First-principles data

LuCrVO7 [R3] / r²SCAN+U / net magnetic moment μ: 0.00 μB per atom
rhombohedral SrZrSe3 [R-3] / r²SCAN+rVV10 / theoretical density: 4.80 g cm⁻³ / cohesive energy of the solid: 5.03 eV/atom
monoclinic Be2AlSbO6 [C2] / HSE06 / calculated minimum vertical gap between the valence and conduction bands: 5.36 eV
Fe5RhN4 [P-4m2] / r²SCAN / volume: 11.3 Å³ per atom
tetragonal CsWF4 [P4/mmm] / r²SCAN+U / volume: 19.5 Å³ per atom
tetragonal Sr2GeP4 [P-4c2] / r²SCAN / enthalpy of formation: -0.60 eV/atom
Ba2HfSnO6 [P4/mmm] / HSE06 / volume: 14.3 Å³ per atom
monoclinic Cs2KGdI6 [P21/c] / PBE / enthalpy of formation: -1.54 eV/atom
hexagonal Li3Yb3BiSb2 [P-62m] / r²SCAN / bulk modulus B0: 40 GPa
tetragonal Ru2VGa [I4/mmm] / r²SCAN / volume: 13.3 Å³ per atom
NdTiGe [P4/nmm] / PBE / enthalpy of formation: -0.63 eV/atom
Li2LaGe [Fm-3m] / r²SCAN / enthalpy of formation: -0.45 eV/atom
As2O3 [P2/c] / PBE / calculated band-gap energy: 1.49 eV; vs expt.: As2O3 (phase not stated): band gap 4.0 eV (approximate value)
NaLuO2 [R-3m] / DD-r²SCANH with spin-orbit coupling / calculated band-gap energy: 7.10 eV
beta-PtI2 / r²SCAN+D4 / volume: 33.2 Å³ per atom
rhombohedral BiCuP2Se6 [R-3] / r²SCAN+rVV10 / enthalpy of formation: -0.22 eV/atom
rhombohedral RbWF7 [R3] / PBE / enthalpy of formation: -2.79 eV/atom
rhombohedral AgYCdTe3 [R3m] / r²SCAN+rVV10 / net magnetic moment μ: 0.00 μB per atom
rhombohedral Th2AsI2 [R-3m] / PBE / single-layer E_vac − E_VBM (E_vac − EF for a metal): 3.55 eV / vacuum level offset ΔE_vac between the two sides of an isolated layer: 0.00 eV / calculated bandgap difference ΔEg (isolated layer minus bulk crystal): 0.00 eV / net sheet magnetisation of a free-standing layer: 0 μB per nm² / layer exfoliation energy: 0.50 meV Å⁻²
monoclinic PdVF6 [P2/m] / r²SCAN+U / largest local moment: 1.24 μB / net magnetization: 0.00 T / energy by which FM order is favored over the best competing order: -47 meV per magnetic atom
monoclinic Sr2HoWO6 [C2/m] / r²SCAN+U / bulk modulus B0: 153 GPa
tetragonal Eu2TiO4 [I4/mmm] / r²SCAN / enthalpy of formation: -3.36 eV/atom
hexagonal ScTl3 [P63/mmc], spin polarization neglected / r²SCAN / theoretical density: 10.83 g cm⁻³ / cohesive energy of the solid: 2.63 eV/atom / total DOS at the Fermi energy: 0.61 per eV per atom
Ba2SbCl [P21/c] / r²SCAN+rVV10 / enthalpy of formation: -1.95 eV/atom